Calculated properties

crystal & space group & functional & result \\
\hline
SrSb$_2$O$_4$ & C2/m, no. 12 & r2SCAN+D3(BJ) & calculated band gap 3.34 eV \\
Ti2Ge & I4/mcm & LDA (VWN) & density of states within about 0.2 eV of the Fermi level 0.556 states/eV per atom \\